Simulation summary

compound	case	method	remark	Hf 4f7/2 CLS relative to the substrate component [eV]	initial-state contribution to the Hf 4f7/2 core-level shift relative to the substrate peak [eV]	final-state contribution to the Hf 4f7/2 core-level shift relative to the substrate peak [eV]
F/a-HfO2 at 6.7 F atoms nm⁻²	surface Hf atom (bonded to 5 O and F, and to Cl of the adsorbate; 3.4 Å below the adsorbate-free surface's top heavy atom) beside intact adsorbed TaCl5, coverage 0.84 per nm²	r²SCAN ΔSCF on r²SCAN+rVV10 geometries	its lab check passed, but had no case like this; one small patch, and a learned potential made the glass; the surface is metastable, as it has a lower form; less sure for a transition metal in a compound	0.55	0.55	0.00